## zinc monoxide, Ni-for-Zn substitution, charge 0, spin 1, about Cs symmetry, nucleus: Zn with 4 O at 1.97 to 1.98 Å, 3.28 Å from the atom with the most spin, mean of 2 alike
r2SCAN on HSE06 geometries results
C_Q(⁶⁷Zn): 1.61 MHz
Voronoi atomic spin population ρ: 0.000 electrons